Q: What does r²SCAN with HSE06 band edges give for the V$_2$AlC–6H-SiC(0001) interface (remark: this method failed its lab check)?
A: The n-SBH is 0.12 eV and the p-SBH is 2.79 eV.